DFT results

According to PET-OMat-S (machine-learned potential), LiSbS2 (Pmmm, No. 47) has a lowest optical phonon frequency at Γ (imaginary shown as negative) of -54.42 cm⁻¹.
According to MACE-MPA-0 (machine-learned potential), Bi2LiNaO6 (R3, No. 146) has a lowest optical phonon frequency at Γ (imaginary shown as negative) of 87.38 cm⁻¹.
At the DFT-r2SCAN level, SrMgSi (P4/nmm) shows a lowest optical phonon frequency at Γ (imaginary shown as negative) of 99.62 cm⁻¹.
At the DFT-PBE level, antiperovskite CdCNi3 shows a lowest optical phonon frequency at Γ (imaginary shown as negative) of 125.0 cm⁻¹.
At the SevenNet-l3i5 (machine-learned potential) level, GaIn2As3 (Imm2, No. 44) (+2% biaxial strain parallel to (001)) shows a lowest optical phonon frequency at Γ (imaginary shown as negative) of 58.14 cm⁻¹.
According to DFT-r2SCAN, CsCl-type LiHg (Pm-3m) (+1.5% uniaxial strain along [110]) has a lowest optical phonon frequency at Γ (imaginary shown as negative) of 256.9 cm⁻¹.
At the DFT-PBEsol level, AlH3 (R-3c) (-2.4% biaxial strain in the (0001) plane, other dimensions held) shows a lowest optical phonon frequency at Γ (imaginary shown as negative) of 282.0 cm⁻¹.
According to PET-OMAD-S (machine-learned potential), Ca4Bi2O (I4/mmm) has a lowest optical phonon frequency at Γ (imaginary shown as negative) of 59.70 cm⁻¹.
According to PET-OMAD-S (machine-learned potential), AlAgCaLi (F-43m, No. 216) (external pressure of 5 GPa) has a lowest optical phonon frequency at Γ (imaginary shown as negative) of 137.1 cm⁻¹.
According to PET-OMat-S (machine-learned potential), NbTaVC3 (P3m1, No. 156) has a lowest optical phonon frequency at Γ (imaginary shown as negative) of 104.7 cm⁻¹.
At the DFT-PBEsol level, ordered Mg0.25Zn0.75O (P3m1, No. 156) (-2.4% biaxial strain parallel to (11-20)) shows a lowest optical phonon frequency at Γ (imaginary shown as negative) of 68.91 cm⁻¹.
At the GFN1-xTB (tight binding) level, GeSi3C3Sn (P3m1, No. 156) shows a lowest optical phonon frequency at Γ (imaginary shown as negative) of 46.85 cm⁻¹.